DFT results

VSi2 [P6_222, hexagonal], native Si interstitial by PBEsol + defect scattering theory (remark: not checked against measurements; only the initial slope, as a whole at.% may add far less; another form has nearly the same energy) -> direction-averaged residual resistivity per atomic percent in the dilute limit 58.4 μΩ cm per at.%
HfSi [Pnma, orthorhombic], C interstitial by r2SCAN + defect scattering theory (remark: not checked against measurements; only the initial slope, as a whole at.% may add far less; spin-orbit coupling would change it) -> direction-averaged residual resistivity per atomic percent in the dilute limit 60.4 μΩ cm per at.%, Δρ0,a/c in the dilute limit 58.0 μΩ cm per at.%, Δρ0,b/c in the dilute limit 55.0 μΩ cm per at.%, c-axis residual resistivity per atomic percent in the dilute limit 68.1 μΩ cm per at.%
Ni5Al3 [Cmmm, orthorhombic], Al-site vacancy, the 2b Al site, with the a axis shorter than b by RPBE + defect scattering theory (remark: not checked against measurements) -> direction-averaged residual resistivity per atomic percent in the dilute limit 12.6 μΩ cm per at.%
ZrSi [Cmcm, orthorhombic], off-center O on the Si site by PBEsol + defect scattering theory (remark: not checked against measurements) -> direction-averaged residual resistivity per atomic percent in the dilute limit 29.0 μΩ cm per at.%
W5Si3 [I4/mcm, tetragonal], off-center O on the Si site, Wyckoff position 8h, occupied by Si by LAK + defect scattering theory (remark: not checked against measurements; spin-orbit coupling would change it; another form has nearly the same energy) -> direction-averaged residual resistivity per atomic percent in the dilute limit 37.5 μΩ cm per at.%
RuAl [Pm-3m, cubic], Fe incorporated on the Al sublattice by PBEsol + defect scattering theory (remark: not checked against measurements) -> dilute-limit defect resistivity per at.% 5.99 μΩ cm per at.%
NiSi [Pnma, orthorhombic], Pt incorporated on the Si sublattice by RPBE + defect scattering theory (remark: not checked against measurements) -> direction-averaged residual resistivity per atomic percent in the dilute limit 12.7 μΩ cm per at.%
CuAl2 [I4/mcm, tetragonal], off-center Cl on the Al site by r2SCAN + defect scattering theory (remark: not checked against measurements) -> direction-averaged residual resistivity per atomic percent in the dilute limit 14.6 μΩ cm per at.%, Δρ0,a/c in the dilute limit 15.5 μΩ cm per at.%, c-axis residual resistivity per atomic percent in the dilute limit 12.9 μΩ cm per at.%
TiSi2 [Fddd, orthorhombic], Zn incorporated on the Ti sublattice, cell axes in order of increasing length a, b, c by PBEsol + defect scattering theory (remark: not checked against measurements) -> direction-averaged residual resistivity per atomic percent in the dilute limit 36.9 μΩ cm per at.%
Al3Ni [Pnma, orthorhombic], Al on the Ni site by PBEsol + defect scattering theory (remark: not checked against measurements) -> direction-averaged residual resistivity per atomic percent in the dilute limit 11.4 μΩ cm per at.%
CoSi2 [Fm-3m, cubic], S incorporated on the Si sublattice by RPBE + defect scattering theory (remark: not checked against measurements) -> dilute-limit defect resistivity per at.% 2.87 μΩ cm per at.%
Pd2Al3 [P-3m1, trigonal], off-center C on the Al site, aluminum site, Wyckoff 1a by PBEsol + defect scattering theory (remark: not checked against measurements) -> direction-averaged residual resistivity per atomic percent in the dilute limit 12.7 μΩ cm per at.%